DFT results

| Compound | Space group | Case | Method | Remark | Result |
|---|---|---|---|---|---|
| MgCl2·2H2O | C2/m, no. 12 | - | r²SCAN+rVV10 | - | hull distance 0.0 meV atom⁻¹; atomisation energy per atom 3.68 eV atom⁻¹; crystallographic density D_x 1.99 g/cm³ |
| Bi6O20P4Sr | P-1, no. 2 | - | DFT-r2SCAN | - | wavenumber of the most intense infrared band 980 cm-1; intensity of the strongest infrared line 4854 km/mol; total intensity of the IR-active modes 30882 km/mol; highest polar LO phonon frequency 1116 cm-1 |
| βI-CoLi2O4Si | - | - | r²SCAN+U | - | r.m.s. amplitude of vibration of lithium parallel to the a axis at 298 K 0.103 Å; RMS atomic displacement (Li, b axis, 298 K) 0.102 Å; root-mean-square displacement of lithium along the c axis at 298 K 0.105 Å; r.m.s. amplitude of vibration of cobalt parallel to the a axis at 298 K 0.076 Å; RMS atomic displacement (Co, b axis, 298 K) 0.080 Å; root-mean-square displacement of cobalt along the c axis at 298 K 0.085 Å |
| BiO3Sr | C2/c, no. 15 | - | HSE06 + spin-orbit coupling | - | intrinsic thermopower at 900 K -318 μV/K |
| Pd5InP | P4/mmm | - | DFT-r2SCAN | - | root-mean-square displacement of Pd along one axis at 298 K 0.078 Å; root-mean-square displacement of In along one axis at 298 K 0.078 Å; root-mean-square displacement of P along one axis at 298 K 0.073 Å |
| C4H14F5N2Sc | Ibam, no. 72 | - | r²SCAN and r²SCAN+rVV10 | - | highest polar LO phonon frequency 3492 cm-1 |
| AgCuGeHgS4 | I-4, no. 82 | CB electrons | r²SCAN + spin-orbit coupling | The undoped crystal's own electrons and holes change the coefficient by 10 μV/K or more up to 10¹⁸ per cm³ at 600 K and up to 10¹⁹ at 900 K, and the second set's often at heavier doping and lower temperature too. Those values hang on the gap, and on giving electrons and holes the same relaxation time. r2SCAN usually makes a gap too narrow. HSE06 gives these bands a gap of 1.03 eV | peak thermoelectric power factor per relaxation time at 600 K for a thermopower magnitude of 100 μV/K or more 3.1 ×10¹⁰ W/(m K² s); peak thermoelectric power factor per relaxation time at 900 K for a thermopower magnitude of 100 μV/K or more 8.7 ×10¹⁰ W/(m K² s) |
| AsCa2 | I4/mmm, no. 139 | holes | HSE06 + spin-orbit coupling | - | thermoelectric power at 600 K and a carrier density of 1e+18 cm⁻³ -154 μV/K; thermoelectric power at 600 K and a carrier density of 1e+19 cm⁻³ 100 μV/K; thermoelectric power at 600 K and a carrier density of 1e+20 cm⁻³ 318 μV/K; thermoelectric power at 600 K and a carrier density of 1e+21 cm⁻³ 129 μV/K |